{"compound": "Cu₃HfTe₄", "space_group": "#11", "system": "element: Te", "method": "r2SCAN, with a core hole", "site-averaged tellurium 3d5/2 XPS binding energy calculated with a core hole [eV]": 572.37, "span of 3d5/2 XPS binding energies over all tellurium sites [eV]": 0.65}